Relaxed structures from a DFT study of the reaction O-H* + O-SnMe(NMe2)2* → (O)2SnMe(NMe2)* + HNMe2 (later ligand exchange; following O-H* + SnMe(NMe2)3 → O-SnMe(NMe2)2* + HNMe2; the grafted Sn is bonded to one O and one OH of the surface) on hydroxylated rutile SnO2(110), with 4.7 terminal OH and 4.7 bridging OH per nm²

They can include metastable forms and reference structures, such as a clean host or a free molecule. Learned potentials proposed many of the starting structures, and made any amorphous part.

A slab (C5H38N2O108Sn49), relaxed in r2SCAN+rVV10 with the first 90 atoms held:
202
Lattice="11.7086 0 0 4.0184 10.9974 0 0 0 32.5" pbc="T T F"
H 0.828 0.143 6.004
H 3.453 1.976 6.006
H 6.062 3.806 6
H 8.692 5.643 6.003
H 11.317 7.475 6.007
H 13.927 9.304 6.001
O 2.922 1.295 6.444
O 5.537 3.125 6.444
O 8.164 4.962 6.444
O 10.786 6.794 6.445
O 13.402 8.622 6.445
O 4.319 10.459 6.444
H 6.565 1.755 6.693
H 9.187 3.588 6.692
H 11.807 5.422 6.694
H 2.718 7.256 6.695
H 5.341 9.089 6.694
H 7.963 10.921 6.693
O 7.095 1.01 7.107
O 9.716 2.843 7.107
O 12.337 4.676 7.109
O 3.249 6.51 7.108
O 5.871 8.343 7.108
O 8.492 10.176 7.108
O 9.669 0.12 8.24
O 12.29 1.953 8.241
O 3.202 3.786 8.242
O 5.824 5.619 8.24
O 8.445 7.452 8.241
O 11.066 9.284 8.242
Sn 2.659 1.777 8.392
Sn 5.279 3.61 8.392
Sn 7.901 5.443 8.391
Sn 10.522 7.275 8.392
Sn 13.143 9.109 8.392
Sn 4.056 10.942 8.392
Sn 8.5 1.793 8.464
Sn 11.122 3.626 8.466
Sn 2.034 5.459 8.466
Sn 4.655 7.292 8.465
Sn 7.277 9.125 8.466
Sn 9.898 10.958 8.466
O 4.719 1.633 8.638
O 7.339 3.466 8.635
O 9.961 5.299 8.638
O 12.582 7.132 8.639
O 3.494 8.965 8.635
O 6.116 10.798 8.637
O 7.262 0.776 9.745
O 9.883 2.609 9.745
O 12.504 4.442 9.746
O 3.417 6.274 9.745
O 6.038 8.107 9.745
O 8.659 9.94 9.746
O 11.658 0.071 10.449
O 2.571 1.904 10.45
O 5.192 3.738 10.449
O 7.813 5.571 10.449
O 10.434 7.403 10.45
O 13.055 9.236 10.45
Sn 1.314 0.911 11.747
O 5.114 1.058 11.712
Sn 3.936 2.744 11.747
O 7.735 2.891 11.712
Sn 6.556 4.577 11.747
O 10.356 4.724 11.713
Sn 9.178 6.41 11.747
O 12.977 6.557 11.713
Sn 11.799 8.243 11.747
O 3.89 8.39 11.713
Sn 14.42 10.076 11.748
O 6.511 10.223 11.714
Sn 7.173 0.905 11.802
Sn 9.794 2.737 11.802
Sn 12.415 4.57 11.802
Sn 3.328 6.403 11.802
Sn 5.949 8.236 11.802
Sn 8.57 10.069 11.803
O 9.226 0.759 11.857
O 11.847 2.592 11.857
O 2.76 4.425 11.858
O 5.381 6.258 11.858
O 8.002 8.091 11.858
O 10.623 9.924 11.857
O 2.657 1.782 13.054
O 5.278 3.615 13.054
O 7.899 5.448 13.054
O 10.52 7.281 13.055
O 13.141 9.114 13.055
O 4.054 10.947 13.054
O 9.74 2.809 13.849
O 12.362 4.644 13.847
O 3.277 6.479 13.847
O 5.899 8.31 13.848
O 7.123 0.976 13.85
O 8.522 10.142 13.851
O 9.643 0.165 15.043
O 12.263 1.999 15.039
O 3.174 3.832 15.037
O 5.796 5.664 15.039
O 8.418 7.496 15.042
O 11.039 9.328 15.044
Sn 11.695 0.021 15.1
Sn 2.607 1.854 15.099
Sn 5.227 3.687 15.1
Sn 7.848 5.519 15.1
Sn 10.469 7.352 15.099
Sn 13.091 9.186 15.098
Sn 5.847 0.015 15.162
O 4.666 1.7 15.188
Sn 8.463 1.844 15.164
O 7.286 3.532 15.191
Sn 11.085 3.678 15.151
O 9.908 5.366 15.193
Sn 13.707 5.512 15.15
O 12.529 7.198 15.193
Sn 4.622 7.346 15.155
O 3.443 9.032 15.192
Sn 7.242 9.178 15.156
O 6.063 10.864 15.188
O 3.363 6.349 16.448
O 7.218 0.838 16.463
O 9.837 2.684 16.452
O 12.451 4.518 16.451
O 5.99 8.177 16.455
O 8.612 10.007 16.455
O 11.603 0.157 17.155
O 2.515 1.987 17.151
O 5.128 3.826 17.153
O 7.759 5.652 17.155
O 10.379 7.483 17.158
O 13.001 9.315 17.154
O 5.073 1.131 18.225
O 7.683 2.959 18.23
O 6.447 10.282 18.239
O 10.305 4.793 18.271
O 12.926 6.621 18.273
O 3.835 8.453 18.256
Sn 1.281 0.966 18.435
Sn 3.904 2.793 18.436
Sn 6.52 4.625 18.431
Sn 9.14 6.463 18.433
Sn 11.766 8.298 18.426
Sn 14.389 10.131 18.43
Sn 7.116 0.984 18.536
Sn 9.737 2.812 18.507
Sn 12.366 4.642 18.506
Sn 3.28 6.475 18.499
Sn 5.898 8.313 18.516
Sn 8.508 10.155 18.508
O 9.2 0.8 18.663
O 11.814 2.638 18.672
O 2.732 4.471 18.669
O 5.354 6.301 18.66
O 7.976 8.137 18.687
O 10.592 9.964 18.705
O 2.688 1.741 19.779
O 5.315 3.568 19.792
O 7.929 5.409 19.793
O 10.559 7.241 19.799
O 13.181 9.068 19.788
O 4.088 10.904 19.797
H 3.229 0.962 20.165
H 5.863 2.818 20.2
H 8.463 4.653 20.194
H 11.094 6.483 20.19
H 13.715 8.319 20.191
H 4.617 10.153 20.204
O 8.149 10.68 20.391
O 6.917 1.553 20.461
O 9.433 3.278 20.455
O 12.095 5.125 20.461
O 3.031 6.963 20.456
O 5.575 8.733 20.475
H 8.804 2.63 20.814
H 4.944 8.079 20.817
H 11.561 4.443 20.892
H 2.513 6.278 20.901
H 6.575 0.875 21.113
H 11.265 9.229 21.564
H 7.659 7.39 21.67
H 9.391 7.395 22.088
Sn 8.417 9.903 22.185
H 12.311 10.457 22.268
H 1.898 1.34 22.371
C 8.41 7.782 22.353
C 11.385 9.889 22.425
N 10.25 10.803 22.531
H 3.586 1.762 22.672
C 2.726 1.229 23.086
H 5.081 10.122 23.059
H 11.522 9.267 23.324
H 8.165 7.51 23.378
N 7.07 10.838 23.364
H 7.26 1.282 23.61
C 6.364 0.657 23.708
H 5.501 1.315 23.811
C 5.902 10.091 23.793
H 2.434 1.739 24.014
H 6.152 9.043 23.97
H 6.461 0.082 24.641
H 5.518 10.504 24.735

A slab (C5H38N2O108Sn49), relaxed in r2SCAN+rVV10 with the first 90 atoms held:
202
Lattice="11.7086 0 0 4.0184 10.9974 0 0 0 32.5" pbc="T T F"
H 0.828 0.143 6.004
H 3.453 1.976 6.006
H 6.062 3.806 6
H 8.692 5.643 6.003
H 11.317 7.475 6.007
H 13.927 9.304 6.001
O 2.922 1.295 6.444
O 5.537 3.125 6.444
O 8.164 4.962 6.444
O 10.786 6.794 6.445
O 13.402 8.622 6.445
O 4.319 10.459 6.444
H 6.565 1.755 6.693
H 9.187 3.588 6.692
H 11.807 5.422 6.694
H 2.718 7.256 6.695
H 5.341 9.089 6.694
H 7.963 10.921 6.693
O 7.095 1.01 7.107
O 9.716 2.843 7.107
O 12.337 4.676 7.109
O 3.249 6.51 7.108
O 5.871 8.343 7.108
O 8.492 10.176 7.108
O 9.669 0.12 8.24
O 12.29 1.953 8.241
O 3.202 3.786 8.242
O 5.824 5.619 8.24
O 8.445 7.452 8.241
O 11.066 9.284 8.242
Sn 2.659 1.777 8.392
Sn 5.279 3.61 8.392
Sn 7.901 5.443 8.391
Sn 10.522 7.275 8.392
Sn 13.143 9.109 8.392
Sn 4.056 10.942 8.392
Sn 8.5 1.793 8.464
Sn 11.122 3.626 8.466
Sn 2.034 5.459 8.466
Sn 4.655 7.292 8.465
Sn 7.277 9.125 8.466
Sn 9.898 10.958 8.466
O 4.719 1.633 8.638
O 7.339 3.466 8.635
O 9.961 5.299 8.638
O 12.582 7.132 8.639
O 3.494 8.965 8.635
O 6.116 10.798 8.637
O 7.262 0.776 9.745
O 9.883 2.609 9.745
O 12.504 4.442 9.746
O 3.417 6.274 9.745
O 6.038 8.107 9.745
O 8.659 9.94 9.746
O 11.658 0.071 10.449
O 2.571 1.904 10.45
O 5.192 3.738 10.449
O 7.813 5.571 10.449
O 10.434 7.403 10.45
O 13.055 9.236 10.45
Sn 1.314 0.911 11.747
O 5.114 1.058 11.712
Sn 3.936 2.744 11.747
O 7.735 2.891 11.712
Sn 6.556 4.577 11.747
O 10.356 4.724 11.713
Sn 9.178 6.41 11.747
O 12.977 6.557 11.713
Sn 11.799 8.243 11.747
O 3.89 8.39 11.713
Sn 14.42 10.076 11.748
O 6.511 10.223 11.714
Sn 7.173 0.905 11.802
Sn 9.794 2.737 11.802
Sn 12.415 4.57 11.802
Sn 3.328 6.403 11.802
Sn 5.949 8.236 11.802
Sn 8.57 10.069 11.803
O 9.226 0.759 11.857
O 11.847 2.592 11.857
O 2.76 4.425 11.858
O 5.381 6.258 11.858
O 8.002 8.091 11.858
O 10.623 9.924 11.857
O 2.657 1.782 13.054
O 5.278 3.615 13.054
O 7.899 5.448 13.054
O 10.52 7.281 13.055
O 13.141 9.114 13.055
O 4.054 10.947 13.054
O 9.739 2.809 13.849
O 12.362 4.645 13.847
O 3.277 6.479 13.847
O 5.899 8.31 13.848
O 7.123 0.976 13.851
O 8.522 10.142 13.851
O 9.642 0.165 15.043
O 12.263 1.999 15.039
O 3.174 3.832 15.037
O 5.796 5.664 15.04
O 8.418 7.496 15.043
O 11.039 9.328 15.044
Sn 11.695 0.022 15.099
Sn 2.607 1.854 15.099
Sn 5.227 3.687 15.1
Sn 7.848 5.519 15.1
Sn 10.469 7.352 15.098
Sn 13.091 9.186 15.098
Sn 5.846 0.015 15.162
O 4.666 1.7 15.189
Sn 8.463 1.844 15.164
O 7.286 3.532 15.192
Sn 11.085 3.678 15.151
O 9.908 5.366 15.193
Sn 13.707 5.512 15.15
O 12.529 7.198 15.194
Sn 4.622 7.346 15.155
O 3.442 9.032 15.193
Sn 7.242 9.178 15.157
O 6.063 10.864 15.189
O 3.363 6.349 16.448
O 7.217 0.838 16.463
O 9.837 2.684 16.452
O 12.451 4.518 16.451
O 5.99 8.176 16.455
O 8.612 10.007 16.455
O 11.603 0.156 17.155
O 2.515 1.987 17.15
O 5.129 3.826 17.153
O 7.758 5.652 17.156
O 10.378 7.483 17.158
O 13.001 9.315 17.154
O 5.072 1.131 18.226
O 7.682 2.959 18.23
O 6.447 10.282 18.237
O 10.305 4.792 18.271
O 12.926 6.621 18.273
O 3.835 8.453 18.257
Sn 1.281 0.966 18.434
Sn 3.904 2.793 18.436
Sn 6.52 4.625 18.432
Sn 9.139 6.463 18.433
Sn 11.765 8.298 18.426
Sn 14.388 10.131 18.43
Sn 7.116 0.983 18.536
Sn 9.737 2.812 18.507
Sn 12.365 4.641 18.506
Sn 3.28 6.475 18.5
Sn 5.898 8.313 18.517
Sn 8.508 10.155 18.509
O 9.2 0.8 18.663
O 11.814 2.638 18.672
O 2.732 4.471 18.669
O 5.354 6.301 18.66
O 7.976 8.137 18.688
O 10.591 9.964 18.705
O 2.687 1.742 19.778
O 5.315 3.567 19.792
O 7.929 5.409 19.794
O 10.561 7.239 19.799
O 13.179 9.069 19.789
O 4.088 10.905 19.796
H 3.226 0.962 20.165
H 5.863 2.816 20.2
H 8.463 4.653 20.194
H 11.098 6.479 20.188
H 13.713 8.32 20.192
H 4.617 10.154 20.203
O 8.144 10.68 20.391
O 6.916 1.549 20.46
O 9.434 3.278 20.455
O 12.096 5.126 20.461
O 3.03 6.964 20.457
O 5.573 8.734 20.476
H 8.806 2.629 20.815
H 4.942 8.081 20.818
H 11.563 4.443 20.893
H 2.512 6.279 20.902
H 6.573 0.868 21.11
H 11.265 9.218 21.588
H 7.597 7.387 21.756
H 9.362 7.393 21.995
Sn 8.408 9.901 22.185
H 1.855 1.295 22.349
H 12.305 10.446 22.298
C 8.413 7.78 22.358
C 11.375 9.883 22.446
N 10.243 10.802 22.529
H 3.533 1.754 22.652
C 2.683 1.208 23.069
H 5.076 10.07 23.073
H 8.276 7.511 23.404
H 11.497 9.267 23.351
N 7.053 10.827 23.362
H 7.246 1.299 23.587
C 6.351 0.675 23.694
H 5.487 1.334 23.782
C 5.901 10.064 23.804
H 2.376 1.722 23.99
H 6.172 9.023 23.992
H 6.446 0.116 24.637
H 5.514 10.48 24.743

A slab (C5H38N2O108Sn49), relaxed in r2SCAN+rVV10 with the first 90 atoms held:
202
Lattice="11.7086 0 0 4.0184 10.9974 0 0 0 32.5" pbc="T T F"
H 0.828 0.143 6.003
H 3.453 1.976 6.006
H 6.062 3.806 6
H 8.692 5.643 6.003
H 11.317 7.475 6.007
H 13.927 9.304 6.001
O 2.922 1.295 6.444
O 5.537 3.125 6.444
O 8.164 4.962 6.444
O 10.786 6.794 6.445
O 13.402 8.622 6.445
O 4.319 10.459 6.444
H 6.565 1.755 6.693
H 9.187 3.588 6.692
H 11.807 5.422 6.694
H 2.718 7.256 6.695
H 5.341 9.089 6.694
H 7.963 10.921 6.693
O 7.095 1.01 7.107
O 9.716 2.843 7.107
O 12.337 4.676 7.109
O 3.249 6.51 7.108
O 5.871 8.343 7.108
O 8.492 10.176 7.108
O 9.669 0.12 8.24
O 12.29 1.953 8.241
O 3.202 3.786 8.242
O 5.824 5.618 8.24
O 8.445 7.452 8.241
O 11.066 9.284 8.242
Sn 2.659 1.777 8.392
Sn 5.279 3.61 8.392
Sn 7.901 5.443 8.391
Sn 10.522 7.275 8.392
Sn 13.143 9.109 8.392
Sn 4.056 10.942 8.392
Sn 8.5 1.793 8.464
Sn 11.122 3.626 8.466
Sn 2.034 5.459 8.466
Sn 4.655 7.292 8.465
Sn 7.277 9.125 8.466
Sn 9.898 10.958 8.466
O 4.719 1.633 8.638
O 7.339 3.466 8.635
O 9.961 5.299 8.638
O 12.582 7.132 8.638
O 3.494 8.965 8.635
O 6.116 10.798 8.637
O 7.262 0.776 9.745
O 9.883 2.609 9.745
O 12.504 4.442 9.746
O 3.417 6.274 9.746
O 6.038 8.107 9.745
O 8.659 9.94 9.746
O 11.658 0.071 10.449
O 5.192 3.738 10.449
O 7.813 5.57 10.449
O 2.571 1.904 10.45
O 10.434 7.403 10.45
O 13.056 9.236 10.45
Sn 1.314 0.911 11.747
O 5.114 1.058 11.712
Sn 3.936 2.744 11.747
O 7.735 2.891 11.712
Sn 6.556 4.577 11.747
O 10.356 4.724 11.713
Sn 9.178 6.41 11.747
O 12.977 6.557 11.713
Sn 11.799 8.243 11.747
O 3.89 8.39 11.713
Sn 14.42 10.076 11.748
O 6.511 10.223 11.714
Sn 7.173 0.904 11.802
Sn 9.794 2.737 11.802
Sn 12.415 4.57 11.802
Sn 3.328 6.403 11.802
Sn 5.949 8.236 11.802
Sn 8.57 10.069 11.802
O 9.226 0.759 11.857
O 11.847 2.592 11.857
O 2.76 4.425 11.858
O 5.381 6.258 11.858
O 8.002 8.091 11.858
O 10.623 9.924 11.857
O 2.657 1.782 13.054
O 5.278 3.615 13.054
O 7.899 5.448 13.054
O 10.52 7.28 13.054
O 13.141 9.114 13.054
O 4.054 10.947 13.054
O 7.12 0.972 13.85
O 9.744 2.808 13.847
O 12.364 4.64 13.845
O 3.281 6.471 13.845
O 5.903 8.304 13.847
O 8.526 10.139 13.852
O 9.642 0.163 15.049
O 12.264 1.999 15.041
O 3.173 3.825 15.049
Sn 11.697 0.018 15.093
Sn 2.607 1.847 15.097
Sn 5.229 3.686 15.095
Sn 7.854 5.518 15.099
Sn 13.706 5.508 15.145
O 5.8 5.666 15.051
Sn 10.473 7.351 15.108
O 8.422 7.497 15.052
Sn 13.091 9.184 15.108
O 11.037 9.328 15.057
Sn 5.84 0.011 15.168
O 4.666 1.698 15.188
Sn 8.466 1.844 15.151
O 7.289 3.532 15.189
Sn 11.088 3.679 15.153
O 9.912 5.366 15.188
O 12.53 7.197 15.194
Sn 4.623 7.346 15.153
O 3.441 9.027 15.182
Sn 7.246 9.177 15.153
O 6.066 10.86 15.181
O 7.214 0.848 16.449
O 9.83 2.692 16.448
O 3.36 6.342 16.437
O 12.443 4.532 16.452
O 5.984 8.203 16.452
O 8.592 10.014 16.474
O 11.63 0.135 17.136
O 5.145 3.808 17.146
O 2.522 1.942 17.153
O 7.784 5.646 17.156
O 10.391 7.478 17.178
O 13.012 9.301 17.172
O 5.074 1.116 18.239
O 3.824 8.431 18.236
O 7.684 2.955 18.265
O 10.303 4.792 18.29
O 12.94 6.622 18.318
Sn 1.271 0.962 18.443
Sn 3.908 2.783 18.415
Sn 6.532 4.625 18.42
Sn 14.412 10.134 18.431
O 6.457 10.263 18.379
Sn 7.13 0.969 18.503
Sn 9.745 2.81 18.505
Sn 12.365 4.643 18.513
Sn 3.288 6.449 18.483
Sn 9.144 6.468 18.451
Sn 5.872 8.308 18.507
Sn 11.784 8.291 18.466
Sn 8.526 10.135 18.545
O 9.201 0.814 18.628
O 2.726 4.441 18.617
O 5.381 6.299 18.586
O 11.822 2.646 18.656
O 7.951 8.131 18.725
O 10.598 9.955 18.666
O 4.086 10.925 19.745
O 2.712 1.739 19.792
O 5.308 3.58 19.781
O 7.927 5.407 19.802
O 10.56 7.239 19.821
O 13.155 9.179 19.788
H 3.302 1 20.166
H 5.841 2.838 20.19
H 8.456 4.659 20.207
H 11.087 6.486 20.223
O 6.862 1.434 20.459
O 9.458 3.245 20.469
O 12.112 5.086 20.476
O 3.261 6.725 20.46
O 5.351 8.497 20.512
O 8.346 10.736 20.466
H 13.658 8.845 20.586
H 4.658 7.808 20.653
H 6.245 0.787 20.836
H 8.845 2.594 20.843
H 11.571 4.401 20.893
H 2.745 6.04 20.903
H 7.754 10.223 21.082
Sn 4.716 10.284 21.652
H 1.218 1.964 21.849
H 9.444 0.016 21.903
H 11.179 1.685 21.899
N 14.66 9.292 22.159
C 12.141 1.346 22.281
H 6.612 7.824 22.301
N 6.612 9.923 22.475
C 13.625 10.216 22.631
H 12.678 9.675 22.735
H 3.917 7.524 22.79
H 2.915 0.95 22.977
H 8.06 8.512 23.039
C 6.968 8.597 22.976
H 13.896 7.585 23.125
C 3.106 8.183 23.1
H 12.168 1.425 23.368
C 7.119 10.951 23.377
H 8.204 10.836 23.48
H 13.856 10.672 23.605
H 6.569 8.408 23.984
H 3.305 8.525 24.127
H 6.685 10.897 24.387

A slab (C5H38N2O108Sn49), relaxed in r2SCAN+rVV10 with the first 90 atoms held:
202
Lattice="11.7086 0 0 4.0184 10.9974 0 0 0 32.5" pbc="T T F"
H 0.828 0.143 6.004
H 3.453 1.976 6.006
H 6.062 3.806 6
H 8.692 5.643 6.003
H 11.317 7.475 6.007
H 13.927 9.304 6.001
O 2.922 1.295 6.444
O 5.537 3.125 6.444
O 8.164 4.962 6.444
O 10.786 6.794 6.445
O 13.402 8.622 6.445
O 4.319 10.459 6.444
H 6.565 1.755 6.693
H 9.187 3.588 6.692
H 11.807 5.422 6.694
H 2.718 7.256 6.695
H 5.341 9.089 6.694
H 7.963 10.921 6.693
O 7.095 1.01 7.107
O 9.716 2.843 7.107
O 12.337 4.676 7.109
O 3.249 6.51 7.108
O 5.871 8.343 7.108
O 8.492 10.176 7.108
O 9.669 0.12 8.24
O 12.29 1.953 8.241
O 3.202 3.786 8.242
O 5.824 5.619 8.24
O 8.445 7.452 8.241
O 11.066 9.284 8.242
Sn 2.659 1.777 8.392
Sn 5.279 3.61 8.392
Sn 7.901 5.443 8.391
Sn 10.522 7.275 8.392
Sn 13.143 9.109 8.392
Sn 4.056 10.942 8.392
Sn 8.5 1.793 8.464
Sn 11.122 3.626 8.466
Sn 2.034 5.459 8.466
Sn 4.655 7.292 8.465
Sn 7.277 9.125 8.466
Sn 9.898 10.958 8.466
O 4.719 1.633 8.638
O 7.339 3.466 8.635
O 9.961 5.299 8.638
O 12.582 7.132 8.639
O 3.494 8.965 8.635
O 6.116 10.798 8.637
O 7.262 0.776 9.745
O 9.883 2.609 9.745
O 12.504 4.442 9.746
O 3.417 6.274 9.745
O 6.038 8.107 9.745
O 8.659 9.94 9.746
O 11.658 0.071 10.449
O 2.571 1.904 10.45
O 5.192 3.738 10.449
O 7.813 5.571 10.449
O 10.434 7.403 10.45
O 13.055 9.236 10.45
Sn 1.314 0.911 11.747
O 5.114 1.058 11.712
Sn 3.936 2.744 11.747
O 7.735 2.891 11.712
Sn 6.556 4.577 11.747
O 10.356 4.724 11.713
Sn 9.178 6.41 11.747
O 12.977 6.557 11.713
Sn 11.799 8.243 11.747
O 3.89 8.39 11.713
Sn 14.42 10.076 11.748
O 6.511 10.223 11.714
Sn 7.173 0.905 11.802
Sn 9.794 2.737 11.802
Sn 12.415 4.57 11.802
Sn 3.328 6.403 11.802
Sn 5.949 8.236 11.802
Sn 8.57 10.069 11.803
O 9.226 0.759 11.857
O 11.847 2.592 11.857
O 2.76 4.425 11.858
O 5.381 6.258 11.858
O 8.002 8.091 11.858
O 10.623 9.924 11.857
O 2.657 1.782 13.054
O 5.278 3.615 13.054
O 7.899 5.448 13.054
O 10.52 7.281 13.055
O 13.141 9.114 13.055
O 4.054 10.947 13.054
O 7.118 0.974 13.849
O 9.743 2.811 13.847
O 12.361 4.642 13.845
O 3.279 6.473 13.844
O 5.903 8.307 13.847
O 8.524 10.139 13.852
O 9.643 0.165 15.041
O 12.262 1.999 15.039
O 3.172 3.827 15.047
O 5.799 5.667 15.046
O 8.419 7.496 15.046
Sn 11.696 0.018 15.099
Sn 2.605 1.848 15.099
Sn 5.228 3.687 15.095
Sn 7.852 5.518 15.101
Sn 13.704 5.509 15.144
Sn 4.623 7.348 15.15
Sn 10.471 7.351 15.104
Sn 13.093 9.187 15.108
O 11.038 9.329 15.058
Sn 5.841 0.013 15.168
O 4.665 1.699 15.189
Sn 8.466 1.845 15.15
O 7.288 3.533 15.191
Sn 11.086 3.677 15.156
O 9.91 5.365 15.191
O 12.529 7.199 15.196
O 3.443 9.028 15.181
Sn 7.245 9.177 15.155
O 6.065 10.86 15.187
O 7.219 0.848 16.448
O 3.364 6.343 16.434
O 9.831 2.686 16.453
O 12.446 4.526 16.451
O 5.984 8.197 16.456
O 8.595 10.011 16.47
O 11.622 0.136 17.146
O 5.141 3.82 17.146
O 2.513 1.953 17.155
O 7.771 5.653 17.16
O 10.378 7.479 17.167
O 13.022 9.313 17.169
O 5.073 1.123 18.211
O 3.829 8.436 18.243
O 7.686 2.958 18.262
O 10.299 4.79 18.289
O 12.931 6.621 18.282
Sn 3.906 2.787 18.412
Sn 6.527 4.627 18.427
Sn 11.775 8.295 18.435
O 6.46 10.267 18.372
Sn 1.268 0.96 18.451
Sn 7.124 0.977 18.502
Sn 9.745 2.806 18.51
Sn 12.362 4.646 18.511
Sn 3.281 6.455 18.475
Sn 9.14 6.467 18.452
Sn 5.877 8.311 18.513
Sn 8.529 10.141 18.539
Sn 14.414 10.134 18.46
O 2.729 4.455 18.637
O 5.364 6.299 18.624
O 9.194 0.804 18.658
O 11.821 2.649 18.664
O 7.954 8.134 18.723
O 10.603 9.961 18.655
O 2.722 1.74 19.788
O 5.307 3.577 19.782
O 7.924 5.407 19.805
O 10.558 7.247 19.805
O 13.158 9.105 19.804
O 4.094 10.923 19.767
H 3.324 1.002 20.154
H 5.841 2.829 20.187
H 8.454 4.659 20.21
H 11.086 6.499 20.214
H 13.684 8.443 20.317
O 3.12 6.872 20.439
O 8.373 10.767 20.446
O 6.836 1.443 20.453
O 9.46 3.252 20.471
O 12.119 5.107 20.471
O 5.397 8.52 20.521
H 4.655 7.89 20.67
H 6.207 0.798 20.816
H 8.862 2.595 20.858
H 11.586 4.423 20.901
H 2.658 6.165 20.907
H 7.793 10.268 21.103
Sn 4.829 10.326 21.685
H 1.291 2.029 21.817
H 11.258 1.704 21.888
H 13.609 10.893 22.065
C 0.525 1.396 22.261
H 6.767 7.875 22.263
N 14.929 9.283 22.377
N 6.756 9.973 22.442
H 12.873 9.45 22.746
C 13.775 10.075 22.768
H 3.049 1.003 22.942
H 4.282 7.554 22.935
C 7.112 8.647 22.947
H 8.204 8.568 23.023
H 14.251 7.483 23.214
C 3.239 0.008 23.345
H 0.559 1.479 23.348
C 3.42 8.142 23.251
H 8.343 10.896 23.454
H 13.859 10.498 23.782
H 6.699 8.453 23.948
H 3.567 8.429 24.305
H 6.817 10.95 24.352
